DFT results

When Au2BrI in P-421m (+0.5% uniaxial strain along [110]) is calculated with PET-MAD-S 1.6+D3(BJ) (machine-learned potential), the minimum optical phonon frequency ω<sub>min</sub> at the Γ point (imaginary modes negative) is 21.43 cm-1.

When W3Ru in Immm is calculated with PET-MAD-S 1.6 (machine-learned potential), the minimum optical phonon frequency ω<sub>min</sub> at the Γ point (imaginary modes negative) is 118.9 cm-1.

When Cd<sub>2</sub>HgSe<sub>3</sub> in Cc (-1.5% equibiaxial strain in (001)) is calculated with Stillinger-Weber (force field), the minimum optical phonon frequency ω<sub>min</sub> at the Γ point (imaginary modes negative) is 60.48 cm-1.

When Mg<sub>2</sub>PbGeAs<sub>4</sub> in I-4 is calculated with MACE-MPA-0 (machine-learned potential), the minimum optical phonon frequency ω<sub>min</sub> at the Γ point (imaginary modes negative) is 45.29 cm-1.

When Pd<sub>2</sub>PtSn in P4/mmm (-1.5% equibiaxial strain in (001)) is calculated with r2SCAN meta-GGA, the minimum optical phonon frequency ω<sub>min</sub> at the Γ point (imaginary modes negative) is 90.13 cm-1.

When BaSrAuBi in F-43m is calculated with HSE06 hybrid DFT, the minimum optical phonon frequency ω<sub>min</sub> at the Γ point (imaginary modes negative) is 36.78 cm-1.

We ran DFT (PBEsol) on LaPtCu<sub>2</sub> in R3m (lattice fixed to that of LaNiCu<sub>2</sub>) and found that its minimum optical phonon frequency ω<sub>min</sub> at the Γ point (imaginary modes negative) is 94.47 cm-1.

We ran HSE06 hybrid DFT on B19 TiAu in Pmma (-3% biaxial strain in the (100) plane, other dimensions held) and found that its minimum optical phonon frequency ω<sub>min</sub> at the Γ point (imaginary modes negative) is 85.12 cm-1.

We ran SevenNet-0 (machine-learned potential) on Heusler MnRh<sub>2</sub>Ge and found that its minimum optical phonon frequency ω<sub>min</sub> at the Γ point (imaginary modes negative) is 74.27 cm-1.

When tellurium dioxide in Fdd2 (at a pressure of 15 GPa) is calculated with DFT (PBEsol), the minimum optical phonon frequency ω<sub>min</sub> at the Γ point (imaginary modes negative) is 141.5 cm-1.

When tetragonal Fe2B in I4/mcm (at 4 GPa) is calculated with MACE-MPA-0 (machine-learned potential), the minimum optical phonon frequency ω<sub>min</sub> at the Γ point (imaginary modes negative) is 79.81 cm-1.

We ran PET-OMat-S (machine-learned potential) on K<sub>2</sub>Al<sub>2</sub>P<sub>2</sub>S in C2/m and found that its minimum optical phonon frequency ω<sub>min</sub> at the Γ point (imaginary modes negative) is 50.11 cm-1, its average κ<sub>L</sub> at 300 K is 1.691 W m⁻¹ K⁻¹ and its isotropic average of the lattice thermal conductivity tensor at 300 K in the absence of isotopic disorder is 1.693 W m⁻¹ K⁻¹.

When ordered MgS<sub>0.2</sub>Se<sub>0.8</sub> in I4/mmm is calculated with r2SCAN meta-GGA, the minimum optical phonon frequency ω<sub>min</sub> at the Γ point (imaginary modes negative) is 68.47 cm-1.

When AlGaTe<sub>3</sub> in Cc (+2% equibiaxial strain in (100)) is calculated with PET-OMat-S (machine-learned potential), the minimum optical phonon frequency ω<sub>min</sub> at the Γ point (imaginary modes negative) is 32.77 cm-1.

We ran r2SCAN meta-GGA on full-Heusler HfCo<sub>2</sub>Ga (uniaxially strained by -1% along [111]) and found that its minimum optical phonon frequency ω<sub>min</sub> at the Γ point (imaginary modes negative) is 189.8 cm-1.

When A15 V3Ir in Pm-3n (+1.2% biaxial strain in the (111) plane) is calculated with DFT (PBEsol), the minimum optical phonon frequency ω<sub>min</sub> at the Γ point (imaginary modes negative) is 133.0 cm-1.

When Cd<sub>3</sub>Sb<sub>2</sub>S<sub>4</sub>Te<sub>2</sub> in R-3m is calculated with r2SCAN+rVV10, the minimum optical phonon frequency ω<sub>min</sub> at the Γ point (imaginary modes negative) is 24.25 cm-1.

When HfPtS<sub>4</sub> in P-3m1 ((0001)-plane biaxial strain: +2%, cell clamped out of plane) is calculated with rVV10, the minimum optical phonon frequency ω<sub>min</sub> at the Γ point (imaginary modes negative) is 25.04 cm-1.

We ran DFT-LDA on L12 TaRh3 in Pm-3m (+2.4% uniaxial strain along [001], other dimensions held) and found that its minimum optical phonon frequency ω<sub>min</sub> at the Γ point (imaginary modes negative) is 116.5 cm-1.

When Zr2TiSSe5 in Cm (at 2 GPa) is calculated with rVV10, the minimum optical phonon frequency ω<sub>min</sub> at the Γ point (imaginary modes negative) is -27.92 cm-1.

When ordered ZnGa<sub>1.5</sub>Al<sub>0.5</sub>O<sub>4</sub> in R-3m is calculated with r2SCAN meta-GGA, the minimum optical phonon frequency ω<sub>min</sub> at the Γ point (imaginary modes negative) is 134.0 cm-1, the average electronic part of the relative permittivity is 3.682, the mean long-wavelength refractive index is 1.919 and the extraordinary minus ordinary refractive index is -0.021.

When double perovskite strontium aluminum tantalate in Fm-3m (uniaxially strained by -2.4% along [001]) is calculated with PET-OMat-S (machine-learned potential), the minimum optical phonon frequency ω<sub>min</sub> at the Γ point (imaginary modes negative) is -49.36 cm-1.

When Zr<sub>4</sub>W in I4/m is calculated with r2SCAN meta-GGA, the minimum optical phonon frequency ω<sub>min</sub> at the Γ point (imaginary modes negative) is 77.37 cm-1.

When PtSe in R3m is calculated with HSE06 hybrid DFT, the minimum optical phonon frequency ω<sub>min</sub> at the Γ point (imaginary modes negative) is 80.96 cm-1.

We ran DFT (PBEsol) on NbWMo<sub>2</sub> in F-43m and found that its minimum optical phonon frequency ω<sub>min</sub> at the Γ point (imaginary modes negative) is 188.6 cm-1, its total EPC strength λ is 0.319 and its 300 K electron mean free path is 14.74 nm.

We ran r2SCAN meta-GGA on A15 Nb<sub>3</sub>Ir ((001)-plane biaxial strain: +1%, cell clamped out of plane) and found that its minimum optical phonon frequency ω<sub>min</sub> at the Γ point (imaginary modes negative) is 109.3 cm-1.

When SrIrGe<sub>2</sub> in R-3m (+0.75% equibiaxial strain in (0001)) is calculated with DFT (PBEsol), the minimum optical phonon frequency ω<sub>min</sub> at the Γ point (imaginary modes negative) is 70.62 cm-1.

We ran optPBE-vdW on ordered NaMgAs<sub>0.5</sub>Sb<sub>0.5</sub> in P4mm and found that its minimum optical phonon frequency ω<sub>min</sub> at the Γ point (imaginary modes negative) is 59.19 cm-1.

When ordered MnCd<sub>0.5</sub>Zn<sub>0.5</sub>O<sub>2</sub> in I-42m is calculated with r2SCAN meta-GGA (remark: not the ground state), the minimum optical phonon frequency ω<sub>min</sub> at the Γ point (imaginary modes negative) is 96.96 cm-1.

When BeMg<sub>4</sub>Se<sub>5</sub> in I-4 is calculated with DFT (PBEsol), the minimum optical phonon frequency ω<sub>min</sub> at the Γ point (imaginary modes negative) is 83.45 cm-1, the average electronic part of the relative permittivity is 5.084, the mean long-wavelength refractive index is 2.255 and the extraordinary minus ordinary refractive index is 0.003.

When Ba<sub>2</sub>MgIn<sub>3</sub> in Cm (-1.5% equibiaxial strain in (001)) is calculated with SevenNet-l3i5 (machine-learned potential), the minimum optical phonon frequency ω<sub>min</sub> at the Γ point (imaginary modes negative) is 45.55 cm-1.

We ran DFT (PBEsol) on Na4RaP2 in R-3m and found that its minimum optical phonon frequency ω<sub>min</sub> at the Γ point (imaginary modes negative) is 57.11 cm-1.